Crystal & System & Method & Remark & Result \\
\hline
Si & oxygen–oxygen defect pair ($\mathrm{O_{i}}$–$\mathrm{O_{i}}$), charge 0, Cs symmetry, local vibrational mode: the 3rd highest of 4 & RPBE at r²SCAN's lattice & - & vibrational wavenumber in the harmonic approximation using a cell with 64 sites and a single k point 686 1/cm \\
a-SiO$_{2}$ terminated by OH at an areal density of 4.1 nm⁻² & band of the skeletal bend at CH bonded to two C (the 2nd highest in wavenumber of 3 such; one mode per cell) at the reacting site after the step O-H* + SiPh(OMe)3 → O-SiPh(OMe)2* + MeOH, slab model with a cell area of 1.5 nm² & r²SCAN+rVV10 & such values missed their lab check in r2SCAN+rVV10; one small patch, and a learned potential made the glass; the product may have lower forms & vibrational frequency in the harmonic approximation 627 1/cm; ω$_{harm}$ (D in place of H) 602 1/cm \\